First-principles data

crystal, space group, system, method, calculated Eg [eV]
NaTlTe2, P-4m2, on the lattice of NaInTe2, rSCAN, 0.36